wurtzite AlN (space group P63mc), Be on Al's site next to O on N's site, charge 0, Cs symmetry; HSE06 at r2SCAN's lattice; average distance between the defect Be atom and 3 neighboring N atoms 1.721 Å; average distance between the defect O atom and 3 neighboring Al atoms 1.852 Å